Calculated properties

HSE06 gives C on O's site next to S on O's site in monoclinic HfO2 (space group P21/c) (remark: a level of C_O–S_O may be missing) a metastable (3+/2+) charge transition level above the VBM of 2.12 eV, a metastable (3+/2+) charge transition level below the CBM of 3.57 eV, a metastable (0/1-) charge transition level above the VBM of 4.25 eV, a metastable (0/1-) charge transition level below the CBM of 1.43 eV, a metastable (1-/2-) charge transition level above the VBM of 3.41 eV and a metastable (1-/2-) charge transition level below the CBM of 2.28 eV. HSE06 predicts that titanium replacing zirconium next to magnesium replacing zirconium in monoclinic ZrO₂ (space group P2₁/c, no. 14) has a metastable (0/1-) charge transition level above the VBM of 1.70 eV, a metastable (0/1-) charge transition level below the CBM of 3.51 eV, a metastable (1-/2-) charge transition level above the VBM of 1.00 eV and a metastable (1-/2-) charge transition level below the CBM of 4.20 eV. r2SCAN predicts that strontium replacing hafnium next to strontium replacing hafnium in HfZrO₄ (space group Pc, no. 7) (ordered alloy) has a metastable (1-/2-) charge transition level above the VBM of 0.44 eV and a metastable (2-/3-) charge transition level above the VBM of 0.85 eV.